Simulation summary

Mo<sub>2</sub>SeTe<sub>3</sub>, two-dimensional structure, +1% uniaxial strain along a shortest lattice vector, other dimensions held / WC / calculated E<sub>g</sub>^dir 1.122 eV
Zr<sub>6</sub>FeTe<sub>2</sub> (P-62m, No. 189), +0.75% shear strain between [0001] and [11-20] / DFT-r2SCAN / ⟨d<sub>NN</sub>⟩ 2.800 Å / min. Zr–1NN distance 2.580 Å / maximum distance from Zr to its first-shell neighbors 3.605 Å